Simulation summary

In2GeTe4 (I-4, #82) / HSEsol / calculated Eg^dir: 1.69 eV / ρ_calc: 5.43 g/cm^3 / energy above the convex hull of competing phases: 106 meV per atom